DFT results

[PBEsol on HSE06 geometries] monoclinic ZrO2 [P21/c], Al on Zr's site next to C on O's site, charge 0, spin 1/2, on the O site with 3 Zr at a mean 2.09 Å, about C1 symmetry, nucleus: Zr with 7 O at 2.06 to 2.29 Å and 1 C at 2.78 Å, 2.78 Å from the atom with the most spin (remark: this charge is never the stable one): ⁹¹Zr quadrupole coupling constant CQ = -27.2 MHz, ∫(ρ↑ − ρ↓) dV over the atom's Voronoi cell = 0.057 electrons